DFT results

clean As-terminated Si(001)-(2×1), neutral Sb atom on Si's site, surface supercell of 2.36 nm² by HSE06-D3(BJ)//r2SCAN+rVV10 (remark: r2SCAN+rVV10 missed its lab check; includes a rearrangement of the surface; its electronic state is in doubt) → segregation energy from the ninth atomic layer to the third atomic layer (under a dimer row) (negative if favourable) 0.24 eV